Computed values

Calculations on the Hf(Pd) defect in CsCl-type PdAl (12.5% Hf) with r2SCAN meta-GGA yield a unit cell dimension a of 3.094 Å and a lattice volume change on a per-atom basis of 4.291 %.

With r2SCAN meta-GGA, we obtain for Fe1 Mg8 Pd8 Pt11 (Cm) a unit cell dimension a of 12.66 Å, a b lattice parameter of 8.034 Å and a cell parameter along the c axis of 8.568 Å.